Simulation summary

the gas-phase ion-pair formation e⁻ + AlMe2(CH2Ph) → AlMe(CH2Ph)⁺ (rearranged) + CH3⁻ + e⁻ by PBE0-D3(BJ)//ωB97X-D3(BJ) (remark: not checked against measurements) => thermodynamic threshold (T = 0 K) 9.23 eV
P-doped Si₃Ge (P-4m2, 2.08% of Si sites substituted, 7.5×10²⁰ cm⁻³), ordered alloy, periodic array of neutral dopants, site beside 4 Si, at the undoped r2SCAN lattice, site symmetry -42m, no spin-orbit coupling by TASK on r2SCAN geometries (remark: the same calculation in HSE06 missed its lab check; another form is close in energy, and other methods may prefer it) => theoretical change in the gap between the host-like VBM and CBM on doping 0.012 eV